Computed values

r2SCAN+rVV10 run on lone Al adatom on an octahedrally coordinated (1T) SnS2 monolayer (remark: may depend on the cell and k-mesh) finished: shortest distance to an S atom at the transition state of the lowest-barrier hop = 2.42 Å, height above the topmost atom of the clean surface at the saddle point of the lowest-barrier hop = 1.26 Å, Bader partial charge at the lowest-barrier hop's transition state = 1.43 e, magnitude of the Hirshfeld atomic spin population N↑ − N↓ of the adatom at the easiest hop's saddle point = 0.37 μB
r2SCAN+rVV10 run on lone Zn adatom on an octahedrally coordinated (1T) PtS2 monolayer finished: shortest distance to an S atom at the transition state of the lowest-barrier hop = 3.00 Å, height above the topmost atom of the clean surface at the saddle point of the lowest-barrier hop = 2.40 Å, Bader partial charge at the lowest-barrier hop's transition state = 0.15 e, magnitude of the Hirshfeld atomic spin population N↑ − N↓ of the adatom at the easiest hop's saddle point = 0.00 μB
r2SCAN+rVV10 run on Au/ML-WS2 (single adatom) at 1.5% biaxial tension finished: adatom–S bond length (shortest) at the most stable site = 2.32 Å, height above the topmost atom of the clean surface at the most stable adsorption site = 2.28 Å, atoms-in-molecules (AIM) charge at the lowest-energy site = -0.08 e, abs(μ_spin) on the adatom (Hirshfeld, lowest site) = 0.68 μB
r2SCAN+rVV10 run on a single Sn adatom on monolayer 1T-HfS2 (remark: may depend on the cell and k-mesh) finished: adatom–S bond length (shortest) at the most stable site = 2.61 Å, height above the topmost atom of the clean surface at the most stable adsorption site = 1.59 Å, atoms-in-molecules (AIM) charge at the lowest-energy site = 1.10 e, abs(μ_spin) on the adatom (Hirshfeld, lowest site) = 0.02 μB